Computed values

Task: estimate the DFT (PBEsol) result for K₃Ag₂AuCl₆ (C2/m).
Answer: Voigt–Reuss–Hill shear modulus 1.32 GPa, polycrystalline Young's modulus (Hill) 3.80 GPa, ω_max(Γ) of the simulation cell 347.6 cm-1, energy of mixing ΔE_mix (reference states: KAuCl₂ and KAgCl₂, both in space group C2/m) -1.036 meV/atom, Poisson's ratio νH in the Hill approximation 0.439 and polycrystalline longitudinal elastic wave velocity vl 2.087 km s⁻¹

Task: estimate the MACE-MPA-0 (machine-learned potential) result for YScIn₂N₄ (C2/m).
Answer: Voigt–Reuss–Hill shear modulus 76.99 GPa, polycrystalline Young's modulus (Hill) 195.2 GPa, Poisson's ratio νH in the Hill approximation 0.268, polycrystalline longitudinal elastic wave velocity vl 6.038 km s⁻¹, polycrystalline shear wave velocity 3.401 km s⁻¹ and θD from the mean sound velocity 478.1 K

Q: What does DFT (LDA) give for MgNbRuIr (F4̄3m)?
A: The Voigt–Reuss–Hill shear modulus is 110.2 GPa, the polycrystalline Young's modulus (Hill) is 285.9 GPa, the single-crystal elastic constant C11 is 372.2 GPa, the single-crystal elastic constant C12 is 167.9 GPa, the single-crystal elastic constant C44 is 115.8 GPa and the Poisson's ratio νH in the Hill approximation is 0.298.

Q: What does PET-OMAD-S (machine-learned potential) give for Nb₂BP (P6₃/mmc)?
A: The Voigt–Reuss–Hill shear modulus is 128.8 GPa, the polycrystalline Young's modulus (Hill) is 317.6 GPa, the single-crystal elastic constant C11 is 315.5 GPa, the single-crystal elastic constant C12 is 114.0 GPa, the single-crystal elastic constant C13 is 139.4 GPa and the single-crystal elastic constant C33 is 375.1 GPa.

Task: estimate the PET-OMat-S (machine-learned potential) result for HgMg₃SeTe₃ (P3m1).
Answer: Voigt–Reuss–Hill shear modulus 13.07 GPa, polycrystalline Young's modulus (Hill) 34.96 GPa, single-crystal elastic constant C11 55.23 GPa, single-crystal elastic constant C12 30.24 GPa, single-crystal elastic constant C13 23.46 GPa and single-crystal elastic constant C33 57.35 GPa

Q: What does PET-OMat-S (machine-learned potential) give for Sc4RuCo (I422)?
A: The Voigt–Reuss–Hill shear modulus is 20.95 GPa, the polycrystalline Young's modulus (Hill) is 58.14 GPa, the single-crystal elastic constant C11 is 125.7 GPa, the single-crystal elastic constant C12 is 82.06 GPa, the single-crystal elastic constant C13 is 52.24 GPa and the single-crystal elastic constant C33 is 153.5 GPa.

Q: What does MACE-MPA-0 (machine-learned potential) give for AgNb3O8 (C2/c)?
A: The Voigt–Reuss–Hill shear modulus is 43.08 GPa, the polycrystalline Young's modulus (Hill) is 113.2 GPa, the Poisson's ratio νH in the Hill approximation is 0.314, the polycrystalline longitudinal elastic wave velocity vl is 5.408 km s⁻¹, the polycrystalline shear wave velocity is 2.816 km s⁻¹ and the θD from the mean sound velocity is 397.9 K.

Task: estimate the MACE-MPA-0 (machine-learned potential) result for PbSi₆C₂Ge₅ (R3m).
Answer: Voigt–Reuss–Hill shear modulus 30.97 GPa, polycrystalline Young's modulus (Hill) 81.96 GPa, single-crystal elastic constant C11 126.2 GPa, single-crystal elastic constant C12 58.83 GPa, single-crystal elastic constant C13 46.46 GPa and single-crystal elastic constant C33 140.1 GPa